Computed values

At the rev-vdW-DF2 level, the reaction Ru(Me-amd)2(CO)2* + O* → Ru(Me-amd)(CO)2* + CH3NC(CH3)(O)NCH3* on Ru(10-11) (Me-amd: N,N'-dimethylacetamidinate) (remark: this method missed its lab check; the saddle is only one stage's, and another may be higher; DFT didn't follow the whole path) shows a barrier height from the separately adsorbed reactants of 1.82 eV.